{"formula": "ordered AuGaTe1.5Se0.5", "sg": "#5", "xc": "r2SCAN meta-GGA", "remark": "doubtful: the cell and its end members may not have kept one structure", "ΔH_mix relative to AuGaTe2 (I-42d) and AuGaSe2 (I-42d) [meV per atom]": 8.630}